Computed values

DFT (LDA) gives intermetallic Fe3Co4Pd3 [P3m1] (remark: doubtful: it includes the strain energy of another functional's geometry) a formation energy from the elements of 0.18 eV/atom.

DFT-r2SCAN predicts that the (110) surface plane of intermetallic Fe4ZnGa [C2/m] (14.0 Å thin film) (remark: doubtful: the result may have an error that comes from the set-up or the analysis) has a largest on-site spin moment of 2.944 μB.

HSEsol gives the (001) surface plane of BaCuAs (barium copper arsenide) [P213] (9.9 Å thin film) an ionization potential of 3.32 eV.

r2SCAN+D3(BJ) predicts that Pd_Si in SiS2 [P21/c] (1/12 substitution) has a calculated largest eigenvalue gap in the neighborhood of the Fermi level of 1.404 eV and a calculated occupied-unoccupied gap of 0.842 eV.

DFT-PBEsol gives the (100) surface plane of Sr3SiO [Pnma] (14.1 Å thin film) an E_vac − E_CBM of 1.70 eV.

optB88-vdW gives Ca3AuIn3Ge2 (calcium gold indium germanide) [P-62m] a calculated band-gap energy of 0.00 eV.

HISS predicts that Ba2SrGaO [P4/mmm] has a calculated band-gap energy of 0.00 eV.

r2SCAN+rVV10 gives Ag_V in body-centered cubic V (1/54 substitution) (remark: doubtful: it includes the strain energy of another functional's geometry) an energy of substitution of 0.46 eV.

DFT-r2SCAN predicts that In_Mg in intermetallic Mg2LaPt2 [P2/m] (1/12 substitution) has an electronic density of states near the Fermi level (within about 0.4 eV) of 0.513 states/eV per atom.

DFT-r2SCAN gives the (11-20) surface plane of intermetallic HfPd4Al3 [R-3m] (8.8 Å thin film) (remark: doubtful) an electronic density of states near the Fermi level (within about 0.2 eV) of 0.467 states/eV per atom.

DFT-r2SCAN predicts that the (10-10) surface plane of Y2SnC (yttrium tin carbide) [P63/mmc] (15.5 Å thin film) has an electronic density of states near the Fermi level (within about 0.2 eV) of 0.355 states/eV per atom.

DFT-PBEsol gives H_i^0 in Ag2TeS [Cmc21] (vs. pure elements, 32 atoms/cell) a formation energy E_f of 0.31 eV.

DFT-PBEsol predicts that BaSrAl4S4Se4 [C222] (remark: doubtful: the result may have an error that comes from the set-up or the analysis) has a m_e* of 0.41 m_e.

TM predicts that Lu substituting for La in LaGa2Al2 [I4/mmm] (1 in 9) (remark: doubtful: it includes the strain energy of another functional's geometry) has an energy of substitution of 1.16 eV.

DFT-HSE06 gives S_O (6-fold site) in Mg6SnO8 (magnesium tin oxide) [Fm-3m] (S doping level: 6.25%) a calculated largest eigenvalue gap in the neighborhood of the Fermi level of 4.932 eV and a calculated occupied-unoccupied gap of 4.932 eV.

PBEsol+SOC gives a neutral W-on-Zr antisite in ZrW2O8 [Pmn21] (44-atom cell) (remark: doubtful: the moment doesn't fit the electron count, so bands are partly filled on this k-mesh) a net magnetic moment of the simulation cell (spin only) of 1.8 μB, a largest on-site spin moment of 1.060 μB and a largest orbital moment magnitude on any atom of 0.447 μB.